Simulation summary

HSE06-D3(BJ)//r2SCAN+rVV10 gives a neutral Se atom on P's site in H-passivated GaP(001) with a 2×2 reconstruction (1 H/dimer, cell area 1.18 nm²) (remark: r2SCAN+rVV10 missed its lab check; its electronic state is in doubt) a layer-9-to-layer-3 segregation energy, counting atomic layers (negative means favourable) of -0.20 eV, an E_seg from atomic layer 9 to atomic layer 5 (negative if favourable) of -0.03 eV and a subsurface segregation energy from the ninth to the seventh atomic plane (negative if favourable) of -0.04 eV. rev-vdW-DF2//r2SCAN+rVV10 gives a neutral Se atom on P's site in H-passivated InP(001) with a 2×2 reconstruction (1 H/dimer, cell area 1.39 nm²) (remark: r2SCAN+rVV10 missed its lab check) a layer-9-to-layer-3 segregation energy, counting atomic layers (negative means favourable) of -0.24 eV, an E_seg from atomic layer 9 to atomic layer 5 (negative if favourable) of -0.14 eV and a subsurface segregation energy from the ninth to the seventh atomic plane (negative if favourable) of -0.08 eV. rev-vdW-DF2//r2SCAN+rVV10 gives a neutral O atom on P's site in H-passivated GaP(001) with a 2×2 reconstruction (1 H/dimer, cell area 1.18 nm²) (remark: r2SCAN+rVV10 missed its lab check; includes a rearrangement of the surface) a layer-9-to-layer-3 segregation energy, counting atomic layers (negative means favourable) of -0.59 eV and a subsurface segregation energy from the ninth to the seventh atomic plane (negative if favourable) of -0.14 eV. r2SCAN+rVV10 gives a neutral Al atom on Ga's site in clean GaAs(001)-c(4×4)β, strained by +3.0% in its plane (A = 1.35 nm² per surface cell) (remark: this method missed its lab check) a layer-9-to-layer-3 segregation energy, counting atomic layers (negative means favourable) of 0.02 eV, an E_seg from atomic layer 9 to atomic layer 5 (negative if favourable) of -0.01 eV and a subsurface segregation energy from the ninth to the seventh atomic plane (negative if favourable) of 0.00 eV.